First-principles data

W at the Σ13 (431)[-111] symmetric tilt grain boundary in bcc Mo, 0.99 solute atoms per nm² by r²SCAN (remark: this method missed its lab check; the solute's site lies off the boundary plane) => lowest segregation energy E_seg,min with respect to the most stable solute site in bulk Mo (negative if bound) 0.02 eV
P in place of one Si atom in the top plane of the Mo/Si-terminated tetragonal MoSi2(110) surface by rev-vdW-DF2 (remark: this method missed its lab check on pure metals) => ΔE_sub (P from PH3(g) − 3/2 H2(g), Si to Si(s)) -0.47 eV, segregation energy E_seg with respect to the same type of site at a depth of 4.5 Å (negative if this site is favoured) -0.24 eV